crystal & system & method & remark & excess stress per face along the cell's 5.22 Å edge (positive if tensile) [N/m] & excess stress per face perpendicular to the cell's 5.22 Å edge (positive if tensile) [N/m] & magnitude of the shear excess stress per face along the cell's 5.22 Å edge [N/m] \\
\hline
free-standing HfO$_2$ slab (parent phase: polar orthorhombic Pca21, orientation: (011), cation layers: 5) & polar c axis, bare surfaces & r2SCAN+rVV10 & not checked against measurements; includes the effect of the field from its faces' net charge & -0.59 & 3.69 & 1.44 \\